Computed values

compound; symmetry; system; theory; remark; result
Ta4Mo3Ir; Pmmm, #47; neutral missing Mo atom (v_{Mo}) (8-fold site), 32-atom cell; DFT (PBEsol); -; density of states within about 0.4 eV of the Fermi energy 0.604 states/eV per atom
Nb3V2N5; P-6m2, #187; -; r2SCAN meta-GGA; -; density of states within about 0.4 eV of the Fermi energy 0.173 states/eV per atom
ScAgCuAl; F-43m, #216; -; vdW-DF-cx; -; density of states within about 0.4 eV of the Fermi energy 0.408 states/eV per atom
cobalt(II) selenide; P-3m1, #164; Te-on-Se substitution (Te_{Se}), 1 in 18; MGGAC; -; density of states within about 0.4 eV of the Fermi energy 0.950 states/eV per atom
Zr3In; I4/mmm; neutral In-on-Zr antisite (site 1 of 2), 36-atom cell; r2SCAN meta-GGA; -; density of states within about 0.4 eV of the Fermi energy 0.881 states/eV per atom
Ti3PtO; I4/mcm, #140; Zr-on-Ti substitution (Zr_{Ti}) (15-fold site), 16.7% Zr; DFT (PBEsol); -; density of states within about 0.4 eV of the Fermi energy 0.945 states/eV per atom
Ir2AlInO8; P-1; -; DFT (PBEsol); -; "density of states within about 0.4 eV of the Fermi energy 0.494 states/eV per atom; excess enthalpy over a mechanical mixture of P21/c IrInO4 and P21/c IrAlO4 25.75 meV atom⁻¹"
GeSi11C2; Cm, #8; -; DFT (PBEsol); -; density of states within about 0.4 eV of the Fermi energy 0.080 states/eV per atom
In3S4; P-1; neutral B interstitial, 35-atom cell; mBEEF; -; density of states within about 0.4 eV of the Fermi energy 0.136 states/eV per atom
MgTiTa; P4/nmm, #129; -; HSE06 hybrid DFT; -; "density of states within about 0.4 eV of the Fermi energy 0.648 states/eV per atom; Voigt–Reuss–Hill shear modulus 51.20 GPa; Young's modulus (Voigt–Reuss–Hill average) 127.6 GPa; elastic stiffness coefficient c11 153.5 GPa; elastic stiffness coefficient c12 53.41 GPa; elastic stiffness coefficient c13 66.36 GPa"
Ti5VSn2O2; Amm2; -; r2SCAN meta-GGA; -; density of states within about 0.4 eV of the Fermi energy 0.714 states/eV per atom
PtCoO2; R-3m; Ni substituting for Co, 25% Ni; r2SCAN+rVV10; doubtful; density of states within about 0.4 eV of the Fermi energy 0.266 states/eV per atom
RuSnPb; Ima2; -; HISS; -; "density of states within about 0.4 eV of the Fermi energy 0.453 states/eV per atom; Voigt–Reuss–Hill shear modulus 62.31 GPa; Young's modulus (Voigt–Reuss–Hill average) 160.7 GPa; frequency of the highest optical mode at Γ in the computed cell 218.7 cm-1; excess enthalpy over a mechanical mixture of I4/mcm RuSn2 and I4/mcm RuPb2 20.51 meV atom⁻¹; VRH Poisson's ratio 0.289"
ZrNbAlC; P-6m2; neutral C vacancy, 32-atom cell; mBEEF; -; density of states within about 0.4 eV of the Fermi energy 0.462 states/eV per atom
MnCo4Ga3; Pmmm, #47; neutral Ga on the Mn site (Ga_{Mn}), 32-atom cell; optPBE-vdW; -; "density of states within about 0.4 eV of the Fermi energy 0.585 states/eV per atom; spin polarisation of the electronic states near the Fermi level 23.61 %; total magnetic moment per cell 14.12 Bohr magnetons; max. atomic spin moment m_s 3.089 Bohr magnetons"
Cu2Al; I41/amd, #141; -; DFT (PBEsol); -; density of states within about 0.4 eV of the Fermi energy 0.244 states/eV per atom
diplatinum silicide; P31m, #157; Sn-on-Pt substitution (Sn_{Pt}) (11-fold site), 1 in 18; r2SCAN meta-GGA; -; density of states within about 0.4 eV of the Fermi energy 0.244 states/eV per atom
pentavanadium trisilicide; P63/mcm, #193; Fe-on-vanadium substitution (Fe_{V}) (8-fold site), 1 in 20; r2SCAN meta-GGA; -; "density of states within about 0.4 eV of the Fermi energy 0.730 states/eV per atom; spin polarisation of the electronic states near the Fermi level 12.79 %; total magnetic moment per cell 10.33 Bohr magnetons; max. atomic spin moment m_s 1.946 Bohr magnetons"
Pd2Au5Ag; Pbam, #55; Cd-on-Ag substitution (Cd_{Ag}), 1 in 4; DFT-LDA; -; density of states within about 0.4 eV of the Fermi energy 0.336 states/eV per atom
InGaAlN2P; C2, #5; -; r2SCAN meta-GGA; -; "density of states within about 0.4 eV of the Fermi energy 0.053 states/eV per atom; excess enthalpy over a mechanical mixture of Imm2 Ga2AlN2P and Imm2 In2AlN2P 5.032 meV atom⁻¹"
Ta3V2Pd; Cmmm, #65; -; r2SCAN meta-GGA; -; "density of states within about 0.4 eV of the Fermi energy 0.942 states/eV per atom; excess enthalpy over a mechanical mixture of Cmmm V5Pd and Cmmm Ta5Pd -1.228 meV atom⁻¹"
plutonium diantimonide; Cmce, #64; -; HSEsol; -; "density of states within about 0.4 eV of the Fermi energy 0.312 states/eV per atom; spin polarisation of the electronic states near the Fermi level 1.87 %; max. atomic spin moment m_s 4.857 Bohr magnetons"
TiAgCuAl9; P4mm, #99; Cd-on-Al substitution (Cd_{Al}) (next to 8 Al, 2 Cu and 2 Ti), 1 in 36; HSE12s; -; density of states within about 0.4 eV of the Fermi energy 0.321 states/eV per atom
Y3Te2S2; P-1, #2; neutral missing Y atom (v_{Y}) (next to 4 S and 2 Te), 35-atom cell; SOGGA; -; density of states within about 0.4 eV of the Fermi energy 0.182 states/eV per atom
Ti3GaC; C2/m, #12; -; MS1; -; density of states within about 0.4 eV of the Fermi energy 0.696 states/eV per atom
CsCu4S3; P4/mmm, #123; neutral missing Cs atom (v_{Cs}), 32-atom cell; r2SCAN+SOC; -; density of states within about 0.4 eV of the Fermi energy 0.562 states/eV per atom
LaCeInGe2; Cmmm; -; DFT (PBEsol); -; "density of states within about 0.4 eV of the Fermi energy 2.042 states/eV per atom; spin polarisation of the electronic states near the Fermi level 41.44 %; max. atomic spin moment m_s 0.557 Bohr magnetons; excess enthalpy over a mechanical mixture of P4/mbm La2InGe2 and P4/mbm Ce2InGe2 7.603 meV atom⁻¹"
Zr2InN; P63/mmc, #194; B-on-N substitution (B_{N}), 1 in 8; HSE06 hybrid DFT; -; density of states within about 0.4 eV of the Fermi energy 0.319 states/eV per atom
Hf3Ti2Se9Te; P3m1, #156; vanadium-on-Hf substitution (site 1 of 3), 1 in 9; rVV10; -; "density of states within about 0.4 eV of the Fermi energy 0.325 states/eV per atom; spin polarisation of the electronic states near the Fermi level 22.62 %; total magnetic moment per cell 1.304 Bohr magnetons; max. atomic spin moment m_s 1.452 Bohr magnetons"
Sc6ZrSe8; I4/mmm, #139; -; SCAN; -; density of states within about 0.4 eV of the Fermi energy 0.564 states/eV per atom
Heusler TiCu2Al; -; Nb-on-Ti substitution (Nb_{Ti}), 1 in 8; N12; -; density of states within about 0.4 eV of the Fermi energy 0.531 states/eV per atom
LaAg2Al2; I4/mmm, #139; -; WC; -; density of states within about 0.4 eV of the Fermi energy 0.647 states/eV per atom